- La-doped HfO2/SiO2 bilayer on the Si(001) substrate, added F atom (bonded to 1 Si at 1.60 Å; 0.7 Å into the amorphous SiO2 from the Si/SiO2 interface at the channel's upper face) at a Si dangling bond (backed by two Si and one O) with added F (charge 0; 0.1 Å into the amorphous SiO2 from the Si/SiO2 interface at the channel's upper face) in a stack: HSE06 ΔSCF (remark: atoms' shifts narrowly missed their lab check; one small model of the interface) F 1s BE (vs. Si VBM, calibrated to one measured peak) 685.31 eV
- NH/TiN(111) (1 ML, bulk-continuation N sites), F atom (bonded to Ti of the surface; one of 2 alike) of reacted ClF3 (split into ClF2 (on Ti) and F (on Ti)), 1.08 nm⁻² coverage: RPBE ΔSCF on r2SCAN+rVV10 geometries (remark: its lab check passed, but had no case like this; an idealized termination; other products may be lower) F 1s core-level binding energy (CLBE, Fermi-level reference, aligned to one measured peak) 684.05 eV
- AlN(0001) with 0.75 F per top-layer Al atom, surface F atom (bonded to Al, and to Hf of the adsorbate; 0.2 Å below the adsorbate-free surface's top heavy atom; one of 2 alike) beside intact adsorbed Hf(NMe2)4, 1.00 nm⁻² coverage: r2SCAN ΔSCF on r2SCAN+rVV10 geometries (remark: its lab check passed, but had no case like this; the slab has an unscreened polarization field; partly dissociated, with a bond stretched by over 18%; the slab's own field lowers the top's lines by roughly 0.55 eV against the substrate's; a bond of the surface opens) F 1s core-level binding energy (CLBE, from the surface's pre-adsorption vacuum level, aligned to one measured peak) 692.29 eV
- hydroxylated bixbyite In2O3(111), with 3.4 bridging OH per nm², F atom (in C5HF6O2; bonded to C; one of 6 alike) of reacted hexafluoroacetylacetone (enol) (split into C5HF6O2 (on In) and H (on O)), coverage 0.56 per nm²: r2SCAN ΔSCF on r2SCAN+rVV10 geometries (remark: its lab check passed, but had no case like this; other products may be lower) F 1s core-level binding energy (CLBE, from the surface's pre-adsorption vacuum level, aligned to one measured peak) 692.55 eV
- bare anatase TiO2(101), F atom (in C4F6; bonded to C, and to Ti of the surface; F-C 1.32 Å, F-surface Ti 2.55 Å) of reacted hexafluorobutadiene (rearranged), coverage 0.86 per nm²: PBEsol ΔSCF on r2SCAN+rVV10 geometries (remark: its lab check passed, but had no case like this; other products may be lower) F 1s core-level binding energy (CLBE, from the surface's pre-adsorption vacuum level, aligned to one measured peak) 694.23 eV
- hydroxyl-terminated hexagonal La2O3(0001) with a surface OH density of 10.0 nm⁻², F atom (bonded to 3 La of the surface) of reacted F2 (split into 2 × F (on La)), 0.83 nm⁻² coverage: HSE06 ΔSCF on r2SCAN+rVV10 geometries (remark: its lab check passed, but had no case like this; one of several forms of this termination; the surface is metastable, as it has a lower form; other products may be lower; a little less sure, as it converged slowly) F 1s core-level binding energy (CLBE, from the surface's pre-adsorption vacuum level, aligned to one measured peak) 687.39 eV
- α-cristobalite SiO2(101) with 2.4 OSiMe3 and 2.4 OH per nm², F atom (in a molecule with no bond to the surface; bonded to C; one of 3 alike) of intact adsorbed CF3COOH, coverage 0.61 per nm²: r2SCAN ΔSCF on r2SCAN+rVV10 geometries (remark: its lab check passed, but had no case like this; one of several forms of this termination; at best metastable, as a reacted form is lower) F 1s core-level binding energy (CLBE, from the surface's pre-adsorption vacuum level, aligned to one measured peak) 693.45 eV
- bare GaAs(110), F atom (bonded to As of the surface) of reacted ClF3 (split into Cl (on As), F (on As) and 2 × F (on Ga)), coverage 0.74 per nm²: PBEsol ΔSCF on r2SCAN+rVV10 geometries (remark: its lab check passed, but had no case like this; other products may be lower) F 1s core-level binding energy (CLBE, from the surface's pre-adsorption vacuum level, aligned to one measured peak) 689.22 eV
- bare (001) surface of monoclinic HfO2, F atom (bonded to C, and to Hf of the surface; one of 2 alike) of intact adsorbed CHF3, 0.95 nm⁻² coverage: r2SCAN ΔSCF on r2SCAN+rVV10 geometries (remark: its lab check passed, but had no case like this; the surface is metastable, as it has a lower form; a bond of the surface opens) F 1s core-level binding energy (CLBE, from the surface's pre-adsorption vacuum level, aligned to one measured peak) 694.91 eV